First-principles data

Zr₁₀Ga₃Sb₃ (P6̄2m), neutral vacant Zr site (8-fold site), 32-atom cell, from the pure elements
functional: BLYP
remark: doubtful: it includes the strain energy of another functional's geometry
formation enthalpy: 1.03 eV